* clean (0001) surface of ruthenium, surface Ru atom (bonded to 9 Ru, and to O of the adsorbate; 0.1 Å above the adsorbate-free surface's top heavy atom; one of 3 alike) beside intact adsorbed Hf(OEt)4, 0.63 nm⁻² coverage: r2SCAN on r2SCAN+rVV10 geometries Bader charge of Ru (ground state) 0.16 e, Bader charge of Ru (with the core hole, counting its charge) -0.13 e, range of the initial-state Ru 3d5/2 shifts over the like atoms (highest less lowest) 0.07 eV